Calculated properties

compound & system & theory & charge of the central Ge in Knizia's intrinsic atomic orbital scheme [e] & IAO-derived partial atomic charge on the H being displaced [e] \\
\hline
third transition state in the aqueous cleavage of the Ge-H bond of Ge(SiH3)2(OH)-H (a cluster model of SiGe) by OH⁻ & 3 further explicit waters, etchant at 1 mol/L, associative path; at this point: H transfer & ωB97M-V/SMD//B3LYP-D4 & 0.82 & -0.49 \\